Q: What does r²SCAN give for ScPd4Cu [Cmmm]?
A: The reflectance (450 nm) is 58 %, the reflectance (550 nm) is 55 %, the reflectance (633 nm) is 54 % and the reflectance (650 nm) is 54 %.

Q: What does r²SCAN give for Y2ScPd5Al2 [P4/mbm]?
A: The reflectance (450 nm) is 31 %, the reflectance (550 nm) is 48 %, the reflectance (633 nm) is 57 % and the reflectance (650 nm) is 59 %.

Q: What does r²SCAN give for orthorhombic AuCu3La2 [No. 69]?
A: The reflectance (450 nm) is 45 %, the reflectance (550 nm) is 52 %, the reflectance (633 nm) is 76 % and the reflectance (650 nm) is 77 %.

Task: estimate the r²SCAN result for orthorhombic Ga5Mg6Sn [No. 71].
Answer: reflectance (450 nm) 76 %, reflectance (550 nm) 70 %, reflectance (633 nm) 77 % and reflectance (650 nm) 76 %